DFT-r2SCAN gives Ti substituting for Hf in HfNi2Si2 (space group P4/nmm) (1 in 8) a cell parameter a of 3.677 angstrom, a c lattice constant of 9.781 angstrom, an average distance from the dopant site to its 16 nearest neighbors of 2.934 angstrom and an atomic volume change ΔΩ/Ω0 of -0.468 %. SevenNet-0 (machine-learned potential) predicts that a Cu_Ni center (9-fold site) in MgScNi (space group P31m) (1/9 substitution) (remark: doubtful: it relaxed to a cell whose proportions differ from the given one's by over 8%) has a substitution energy of 0.1 eV. DFT-PBEsol predicts that Ir3Ni(11-20) (space group P-6m2) (t_film = 5.4 Å) has a γ_surf of 3.3 J m⁻². DFT-r2SCAN predicts that MgZrPt2 (space group Cmcm) has a DOS within ~0.4 eV of EF of 0.522 states/eV per atom. PET-MAD-S 1.6 (machine-learned potential) gives La substituting for Y in YRhSb (space group F-43m) (1 in 8) a substitution energy of 0.0 eV. DFT-PBEsol predicts that Hg6TeS5 (space group P1) has a density ρ of 8.361 g cm⁻³, a mean nearest-neighbour (NN) spacing of 2.422 angstrom, a cell parameter a of 4.286 angstrom, a cell length b of 7.262 angstrom, a c lattice constant of 10.35 angstrom and a mean bond length at the Te site for 4-fold coordination of 2.883 angstrom. HSE12 predicts that neutral vanadium on the iron site in V2MoFe (space group P4/mmm) (32 atoms/cell) has a DOS within ~0.4 eV of EF of 0.321 states/eV per atom. DFT-r2SCAN predicts that BaSrPbGe (space group C2) has an atomic volume of 35 Å^3/atom. DFT-PBEsol predicts that Sn4Ge4SeSTe6 (space group Pm) (remark: doubtful: the gap is so narrow that the bands may be inverted) has an electron band mass of 0.15 m₀. r2SCAN+D3(BJ) predicts that a neutral Mo vacancy (next to 6 S) in NbMo3S7Se (space group Cm) (24-atom cell) (remark: doubtful: the cell, or its vacuum, may be too small for this result) has an average outward relaxation of the first-neighbor shell around the defect of 0.122 angstrom and a largest host-atom relaxation distance of 0.633 angstrom. SCAN+rVV10 gives an ultrathin sheet of HfNAt (space group Pmmn) (2-layer stack) an E_vac − E_VBM of 5.2 eV. DFT-r2SCAN predicts that a Ti_Ca center in Sr5Ca (space group Pmmn) (1/4 substitution) (remark: doubtful: the moment doesn't fit the electron count, so bands are partly filled on this k-mesh) has a total magnetization of the cell of 9.753 μB and a maximum local spin moment of 2.833 μB. DFT-r2SCAN predicts that a neutral N vacancy (site 5 of 5) in Hf3Zr3CN5 (space group P3m1) (36-atom cell, from the pure elements) (remark: doubtful) has a defect formation energy of 3.4 eV. DFT-PBEsol gives a neutral V_Ta center in Ta2O5 (space group Cmmm) (28-atom cell, Ta-rich growth conditions) (remark: doubtful) a defect formation energy of 13.5 eV. MACE-MPA-0 (machine-learned potential) predicts that a Ba_Lu center in hexagonal LuH3 (1/6 substitution) has a substitution energy of 3.4 eV. DFT-HSE06 predicts that a neutral V_S center (next to 3 Sn) in WSn3S4Se4 (space group R3m) (supercell size: 48 atoms, reference: pure elements) (remark: doubtful: it includes the strain energy of another functional's geometry) has a defect formation energy of -0.7 eV.